At the HSE06 + spin-orbit coupling level, mobile holes (h⁺) in NaYS2 (R-3m, #166) shows a S (900 K, doping 1e+18 cm⁻³) of 768 μV/K, a S (900 K, doping 1e+19 cm⁻³) of 570 μV/K, a S (900 K, doping 1e+20 cm⁻³) of 374 μV/K and a S (900 K, doping 1e+21 cm⁻³) of 188 μV/K.
At the HSE06 + spin-orbit coupling level, mobile holes (h⁺) in Sr3(BO3)2 (R-3c, #167) shows a S (900 K, doping 1e+18 cm⁻³) of 807 μV/K, a S (900 K, doping 1e+19 cm⁻³) of 609 μV/K, a S (900 K, doping 1e+20 cm⁻³) of 410 μV/K and a S (900 K, doping 1e+21 cm⁻³) of 212 μV/K.
At the HSE06 + spin-orbit coupling level, electrons as charge carriers in LaCoAl4 (Pmma, #51) shows a S (900 K, doping 1e+18 cm⁻³) of -12 μV/K, a S (900 K, doping 1e+19 cm⁻³) of -12 μV/K, a S (900 K, doping 1e+20 cm⁻³) of -16 μV/K and a S (900 K, doping 1e+21 cm⁻³) of -46 μV/K.
At the r2SCAN + spin-orbit coupling level, mobile holes (h⁺) in KSrNb2O6F (Immm, #71) shows a S (900 K, doping 1e+18 cm⁻³) of 718 μV/K, a S (900 K, doping 1e+19 cm⁻³) of 520 μV/K, a S (900 K, doping 1e+20 cm⁻³) of 323 μV/K and a S (900 K, doping 1e+21 cm⁻³) of 132 μV/K.